First-principles data

[r2SCAN ΔSCF on r2SCAN+rVV10 geometries] Ru(0001), with a quarter layer of O in hcp hollows (2×2), surface Ru atom (bonded to 9 Ru, and to C of the adsorbate; 1.2 Å below the adsorbate-free surface's top heavy atom) beside reacted Hf(MeCp)2Me(OMe) (split into C13H17HfO (on O) and CH3 (on Ru)), coverage 0.57 per nm² (remark: its lab check passed, but had no case like this; other products may be lower): core-level Ru 3d5/2 binding energy (from the Fermi level, calibrated to one measured line) = 279.64 eV, core-level Ru 3d5/2 binding-energy shift (relative to the substrate's own line) = -0.35 eV, initial-state part of the Ru 3d5/2 shift (relative to the substrate's own line) = -0.32 eV, final-state (screening) part of the Ru 3d5/2 shift (relative to the substrate's own line) = -0.03 eV
[r2SCAN ΔSCF on r2SCAN+rVV10 geometries] clean (001)-oriented monoclinic HfO2 surface, Ru atom (bonded to 10 C) of intact adsorbed RuCp2, coverage 0.95 × 10¹⁴ cm⁻² (remark: its lab check passed, but had no case like this; the surface is metastable, as it has a lower form; its calibration, in a metal, may not carry over; a bond of the surface opens; less sure for a transition metal in a compound): core-level Ru 3d5/2 binding energy (from the vacuum level of the adsorbate-free surface, calibrated to one measured line) = 286.35 eV
[PBEsol ΔSCF on r2SCAN+rVV10 geometries] α-cristobalite SiO2(101) surface with 4.9 single silanol groups per nm², Ru atom (in a molecule with no bond to the surface; bonded to 8 C) of intact adsorbed RuCpEt(CO)2, coverage 0.61 × 10¹⁴ cm⁻² (remark: its lab check passed, but had no case like this; its calibration, in a metal, may not carry over; less sure for a transition metal in a compound): core-level Ru 3d5/2 binding energy (from the vacuum level of the adsorbate-free surface, calibrated to one measured line) = 287.34 eV
[RPBE ΔSCF on r2SCAN+rVV10 geometries] bare cubic TaN(100), distorted, Ru atom (bonded to 7 C, and to Ta of the surface) of intact adsorbed Ru(EtCp)2, coverage 0.65 per nm² (remark: its lab check passed, but had no case like this; the thin slab distorts; the surface is metastable, as it has a lower form; a lower magnetic state wasn't used; partly dissociated, with a bond stretched by over 18%; the slab is probably too thin, so it may be 0.4 eV off; its calibration, in a metal, may not carry over; a bond of the surface opens; less sure for a transition metal in a compound): core-level Ru 3d5/2 binding energy (from the Fermi level, calibrated to one measured line) = 279.48 eV
[PBEsol ΔSCF on r2SCAN+rVV10 geometries] hydroxylated monoclinic ZrO2(-111) surface (4.5 bridging OH/nm²), Ru atom (bonded to 7 C) of intact adsorbed tricarbonyl(1,3-cyclohexadiene)ruthenium, coverage 0.75 × 10¹⁴ cm⁻² (remark: its lab check passed, but had no case like this; its calibration, in a metal, may not carry over; less sure for a transition metal in a compound): core-level Ru 3d5/2 binding energy (from the vacuum level of the adsorbate-free surface, calibrated to one measured line) = 286.73 eV
[RPBE ΔSCF on r2SCAN+rVV10 geometries] bare, unpassivated (110) RuAl, surface Ru atom (bonded to 6 Al and 4 Ru, and to 2 C of the adsorbate; 0.2 Å above the adsorbate-free surface's top heavy atom; one of 3 alike) beside intact adsorbed (benzene)(1,3-cyclohexadiene)ruthenium, coverage 1.00 × 10¹⁴ cm⁻² (remark: its lab check passed, but had no case like this; partly dissociated, with a bond stretched by over 18%; its calibration, in a metal, may not carry over; at best metastable, as a reacted form is lower): core-level Ru 3d5/2 binding energy (from the Fermi level, calibrated to one measured line) = 279.02 eV